Computed values

According to transition-state theory on rev-vdW-DF2//r2SCAN+rVV10, the etch step (*O)3SiH + HF(g) → (*O)3SiF + H2(g) (HF replacing H) on α-cristobalite SiO2(101) with 4.9 Si-H per nm² (in-plane cell area of 1.63 nm²) (remark: r2SCAN+rVV10 missed its lab check on barriers) has a log10 of the rate of crossing the barrier in s⁻¹ (from the gas at 1 Torr, per free site, 25 °C) of -16.6, a log10 of the rate of crossing the barrier in s⁻¹ (from the gas at 1 Torr, per free site, 250 °C) of -8.2, a log10 of the rate of crossing the barrier in s⁻¹ (from the gas at 1 Torr, per free site, 600 °C) of -3.7, a log10 of the rate constant of crossing the barrier in s⁻¹ (from the adsorbed state, 25 °C) of -11.5, a log10 of the rate constant of crossing the barrier in s⁻¹ (from the adsorbed state, 250 °C) of -1.3 and a log10 of the rate constant of crossing the barrier in s⁻¹ (from the adsorbed state, 600 °C) of 4.0.
According to ωB97M-V//ωB97X-D3(BJ), the gas-phase dissociation NiF2 → NiF + F (remark: not checked against measurements) has a bond dissociation energy at 0 K of 5.02 eV.
At the B2GP-PLYP-D3(BJ)//ωB97X-D3(BJ) level, gaseous MoO2HCl (name: chlorohydridodioxomolybdenum) (remark: not checked against measurements) shows an adiabatic ionization energy (the cation is rearranged) of 9.05 eV, a vertical electron affinity of 1.59 eV, an adiabatic electron affinity of 2.24 eV and an anion vertical detachment energy of 2.54 eV.
At the r2SCAN+rVV10 level, the reaction MoF6 → MoF5* + F* at a full inhibitor layer of ethanol (bound by EtOH + OH* → C2H5O* + H2O; 5.4 per nm²) on amorphous Al2O3 with 7.2 OH per nm² (1.11 nm² cell) (remark: one patch of a glass that a learned potential made; the slab has a lower form) shows a Bader charge of the reacting O atom at the transition state of -1.45 e, a Bader charge of the reacting Al atom at the transition state of 2.61 e, a Bader charge of the reacting Mo atom at the transition state of 3.09 e and a Bader charge of the reacting F atom at the transition state of -0.81 e.
According to r2SCAN, Ti substituting for Al at the Σ3 (111)[1-10] symmetric tilt grain boundary in IrAl with the CsCl structure (one solute per 0.62 nm² of boundary area) (remark: not checked against measurements; the fracture surfaces are metastable) has a Rice-Wang change in the work of separation per solute atom (negative if embrittling) (solute left where the cleavage finds it) of 0.77 eV, a change in the work of separation per area (solute left where the cleavage finds it) of 0.20 J/m² and a free-surface segregation energy from a substitutional site in bulk IrAl (negative if bound) (solute left where the cleavage finds it) of -0.18 eV.
At the r2SCAN level, a Ni_i center in β-carborundum (remark: a lower state may be missing) shows a unpaired electrons (charge +2) of 2, a unpaired electrons (charge +1) of 1, a unpaired electrons (charge 0) of 0.0, a local moment on the Ni atom (charge +2, in its PAW sphere) of 0.76 μB and a local moment on the Ni atom (charge +1, in its PAW sphere) of 0.39 μB.
At the r2SCAN+rVV10//rev-vdW-DF2 level, ring fragment cyclo[CH(SiI)CHCHCHCH] adsorbed on the Si-terminated CoSi2(111) facet (remark: the same calculation in rev-vdW-DF2 missed its lab check) shows a formation energy (against HI(g), SiH4(g), CH4(g) and H2(g)) of 4.40 eV.
According to r2SCAN+rVV10, a freestanding (010)-oriented monoclinic ZrO2 (P21/c) thin film with a thickness of 6 cation layers (27 Å² surface cell, 2 × (one O swapped for 2 F) on each of the top and bottom faces) (remark: not checked against measurements) has a surface stress along the cell's 5.13 Å edge (positive if tensile) of 0.15 N/m, a surface stress perpendicular to the cell's 5.13 Å edge (positive if tensile) of -0.83 N/m and a magnitude of the shear surface stress along the cell's 5.13 Å edge of 0.30 N/m.
At the rev-vdW-DF2 level, the reaction Ru(acac)3* → Ru(CH3C(O)CHC(CH2)O)(acac)2* + H* on Ru(0001) precovered with 0.6 acac per nm² (1.59 nm² cell, acac: acetylacetonate) (remark: this method missed its lab check on clean surfaces' barriers) shows an activation barrier from the adsorbed reactant of 0.16 eV and an energy of the transition state less that on the clean surface, both relative to the gas of 0.04 eV.
At the r2SCAN level, an O atom (bonded to 2 In and 1 Zn at 1.90 to 2.05 Å) in amorphous In-Ga-Zn-O (In:Ga:Zn = 2:1:1) (quenched sample no. 2, free of defects) (remark: such values missed their lab check; a learned potential made the glass) shows a quadrupole coupling C_Q of ¹⁷O of 4.19 MHz and a field-gradient asymmetry η of 0.49.
According to BEEF-vdW on rescaled rev-vdW-DF2 geometries, a layer of atomic F on the Ir(111) surface (5.2 F/nm²) (remark: the same calculation in rev-vdW-DF2 missed its lab check on pure metals; metastable, as a structure with another adatom moved lies lower) has a mean adsorption energy per F atom (F taken from gaseous HF minus ½ H2, negative if exothermic) of 0.29 eV.
According to PBE0-D3(BJ)//ωB97X-D3(BJ), the gas-phase ion-pair formation e⁻ + Ta(NtBu)(NEt2) → Ta(NEt2)⁻ + NtBu⁺ (rearranged) + e⁻ (remark: not checked against measurements) has a thermochemical threshold energy at 0 K of 11.49 eV.
At the ωB97M-V//ωB97X-D3(BJ) level, gaseous GaBrI (name: bromoiodogallium) shows a change in the cation's energy on relaxing from the neutral's geometry of -1.02 eV and a change in the anion's energy on relaxing from the neutral's geometry of -0.70 eV.
According to r2SCAN, interstitial H in loosely packed, low-density amorphous InGaZnO4 (5.24 g/cm³) (in charge state -1, bonded as H–O(Ga)(In)2 with O–Ga 1.93 Å and O–In 2.09, 2.62 Å, next O 1.59 Å from H) (remark: a learned potential made the glass; this method's wavenumbers just missed their lab check) has a harmonic O-H stretch wavenumber of 2794 cm-1, a O-H bond length of 1.012 Å and a Bader charge of H of 0.64 e.
According to HISS, a peroxide O-O bond arising from self-trapping of holes (net charge +2) in amorphous In-Ga-Zn-O with [In]:[Ga]:[Zn] = 5:1:3 (on atoms within a few Å of an O site at the top of the valence band, originally bonded to Zn at 1.98 Å, Ga at 1.99 Å, Zn at 2.16 Å, In at 2.16 Å) (remark: a learned potential made the glass; not checked against measurements, and a related check on crystals missed; a single hole may be bound too weakly; one site in one model) has an effective correlation energy U of -1.36 eV.
At the r2SCAN+rVV10 level, Mo(NMe2)4 adsorbed on bare Co(0001) (coverage 0.68 per nm², intact) shows a deformation energy of the surface of 0.68 eV, a deformation energy of the adsorbate of 2.83 eV, an interaction energy of the deformed adsorbate and surface of -6.44 eV and a nonlocal dispersion term of the adsorption energy of -1.31 eV.
At the r2SCAN+rVV10//rev-vdW-DF2 level, dissociation of adsorbed HF into F* and H* on Mo(110) at a F precoverage of 10.7 nm⁻² (A = 1.12 nm²) (remark: the same calculation in rev-vdW-DF2 missed its lab check on clean surfaces' barriers; the layer rearranges into a higher form than its reference, and a lower one may exist; the layer has a lower arrangement that the search missed) shows a reverse activation barrier from the separately adsorbed products of 1.72 eV.
According to scalar-relativistic CCSD(T), a neutral Ga atom interacting with a neutral Ba atom in vacuum (lowest-energy state found, classical scattering from the repulsive branch, as a function of c.m. collision energy) (remark: not checked against measurements) has a momentum-transfer cross section (at 100 eV) of 4.97 Å², a momentum-transfer cross section (at 300 eV) of 3.03 Å², a momentum-transfer cross section (at 1000 eV) of 1.68 Å² and a momentum-transfer cross section (at 3000 eV) of 0.883 Å².
According to r2SCAN-D4//ωB97X-D3(BJ), the GaH3 + CO dissociation channel of the isolated GaH3(CO) molecule (remark: not checked against measurements) has a bond dissociation energy at 0 K of 0.41 eV.
At the r2SCAN level, an extra Rh atom in amorphous Si3N4 (charge +1, mean over cells' lowest sites) (remark: a learned potential made the glass; the guest binds to a flaw of the glass in some cells) shows a Bader charge of Rh of 0.22 e and a net spin moment of 0 μB.
At the RPBE on rescaled r2SCAN geometries level, a free-standing 1.9 nm thick (110) film of RuAl in Pm-3m (9 atomic layers, 300 K, current along [001]) (remark: not checked against measurements; functionals differ widely on its moments) shows a ballistic conductance per width (Fermi level shifted by -0.2 eV) of 29.4 G₀/nm, a ballistic conductance per width (Fermi level shifted by -0.1 eV) of 29.3 G₀/nm, a ballistic conductance per width (Fermi level shifted by +0.1 eV) of 27.2 G₀/nm and a ballistic conductance per width (Fermi level shifted by +0.2 eV) of 23.2 G₀/nm.
At the r2SCAN+rVV10 level, the etch step (*Si)(*SiH)2SiCl + HCl(g) → (*SiH)2SiCl2 + *SiH (HCl breaking the Si-Si back bond) on hydrogen-terminated silicon (110) with one Si-H bond per top-layer atom (in-plane cell area of 1.25 nm²) (remark: not checked against measurements) shows an adsorption energy before reaction (negative if bound) of -0.17 eV and a reaction energy (from the separated reactants to the product) of -0.46 eV.
At the r2SCAN level, the Frank partial at the edge of a vacancy-type faulted loop in germanium (Ge) in #227 (Burgers vector 1/3⟨111⟩, line along ⟨110⟩, fault plane (111), core structure: 5/7 ring, with every atom fourfold, dipole array with cores 17 Å apart) (remark: not checked against measurements) shows a prelogarithmic elastic factor of 0.376 eV/Å and an excess volume per unit length of 2.0 Å³/Å.
According to dielectric-dependent range-separated hybrid r2SCAN, Te substituting for Mo in free-standing monolayer 2H-MoTe2 (remark: the defect holds the carrier little better than the perfect sheet does; such values missed their lab check) has a transition level above valence band (-1/-2) of 1.93 eV, a transition level below conduction band (-1/-2) of -0.03 eV and a transition level relative to the vacuum level (-1/-2) of -3.47 eV.